triclinic AsPTe2S4 in P1, #1 (1 + 1 superlattice) was studied in DFT (PBEsol), where its average distance from P to its 3 nearest neighbors equals 2.142 Å.